First-principles data

Compound, Space group, Functional, Remark, Formation energy [eV/atom], experiment
InGa₂AlAs₄, "P4̄2m, no. 111", r2SCAN+D3(BJ), doubtful: it includes the strain energy of another functional's geometry, -0.45, -
MgIr₂Al₃, "P4/mmm, no. 123", DFT (LDA), -, -0.62, -
Ni₄BC, "P4/mmm, no. 123", DFT (PBEsol), -, -0.03, -
CsKScInCl₆, "R3, no. 146", DFT (r2SCAN), -, -2.11, -
HfW₂N, "Cmmm, no. 65", PET-OMat-S (machine-learned potential), -, -0.36, -
Zr₂CoGe, "P2₁/m, no. 11", SevenNet-0 (machine-learned potential), -, -0.62, -
La₂GaSi₂, "Immm, no. 71", r2SCAN+D3(BJ), -, -0.70, -
BaSr₂Ca₂O₅, "C2/m, no. 12", DFT (r2SCAN), -, -2.97, -
ScTiRh₄Ge₄, "Cmmm, no. 65", DFT (PBEsol), -, -0.63, -
As₃P, "P1̄, no. 2", r2SCAN+D3(BJ), -, 0.02, -
ZrPtSn, F-43m, MS2, -, -1.12, -
lanthanum(III) selenide, "Fddd, no. 70", DFT (r2SCAN), -, -2.27, "La2Se3 (cubic, I-43d): formation enthalpy -933 kJ/mol (298 K)"
Sc₂NO, "R3̄m, no. 166", DFT (PBEsol), -, -2.68, -
Cu₇Te, "Fm3̄m, no. 225", optB88-vdW, -, 0.19, -
Ti₂SiO, "R3m, no. 160", hybrid DFT (HSE06), -, -1.41, -
AlTeSe, "P1, no. 1", DFT (PBEsol), -, -0.45, -